DFT results

monoclinic ZrO2, N_i defect, charge +1
functional: r2SCAN
Bader charge on a single Zr atom at 3.5 Å from the defect centre: 2.66 e
Bader charge on a single O atom at 3.9 Å from the defect centre: -1.35 e
Bader charge on a single O atom at 4.8 Å from the defect centre: -1.35 e